Simulation summary

| Compound | Case | Method | Remark | Result |
|---|---|---|---|---|
| otherwise H-terminated Si(001)-2×1 with +3.0% in-plane strain | reaction Cl* + H* → HCl(g) (recombinative desorption) with one atom from each of two neighbouring top atoms that aren't dimerised (SiH-Cl and SiH-H), A = 2.51 nm² per surface cell | r²SCAN+rVV10 | - | Cl-H distance at the transition state (a bond that the reaction forms) 1.91 Å; Si-H distance at the transition state (a bond that the reaction breaks) 1.72 Å; Si-Cl distance at the transition state (a bond that the reaction breaks) 3.15 Å; lower bound on the transition state's imaginary frequency 638 cm-1 |
| H-terminated Si0.25Ge0.75(001)-(2×1) apart from the reaction site | reaction Cl* + H* → HCl(g) (recombinative desorption) at the two atoms of one dimer (Si-Cl and Si-H), A = 2.51 nm² per surface cell | r²SCAN+rVV10 | one random arrangement of the alloy | Cl-H distance at the transition state (a bond that the reaction forms) 1.32 Å; Si-H distance at the transition state (a bond that the reaction breaks) 2.40 Å; Si-Cl distance at the transition state (a bond that the reaction breaks) 3.40 Å; lower bound on the transition state's imaginary frequency 18 cm-1 |
| H-passivated GaN(0001) (2×2) surface with N adatoms | reaction GaCl3(g) + H* → GaCl2* + HCl(g) (exchange with a surface group; the molecule's Cl atom bonds to the surface group's H atom, and the rest of the molecule stays on the surface) at a surface N adatom, A = 1.05 nm² per surface cell | r²SCAN+rVV10 | the saddle may be that of another motion | Cl-H distance at the transition state (a bond that the reaction forms) 1.31 Å; N-H distance at the transition state (a bond that the reaction breaks) 2.56 Å; Ga-Cl distance at the transition state (a bond that the reaction breaks) 3.61 Å; lower bound on the transition state's imaginary frequency 153 cm-1 |
| otherwise hydrogen-terminated Si(001) 2x1 surface | reaction SiCl3* + H* → SiCl2* + HCl(g) (elimination from an adsorbed fragment; the group's Cl leaves with the other site's H, and its Si atom bonds to that site) at the two atoms of one dimer (Ge-SiCl3 and Ge-H), A = 2.36 nm² per surface cell | r²SCAN+rVV10 | - | Cl-H distance at the transition state (a bond that the reaction forms) 1.36 Å; Si-Ge distance at the transition state (a bond that the reaction forms) 3.32 Å; Si-Cl distance at the transition state (a bond that the reaction breaks) 3.40 Å; Ge-H distance at the transition state (a bond that the reaction breaks) 2.17 Å; lower bound on the transition state's imaginary frequency 65 cm-1 |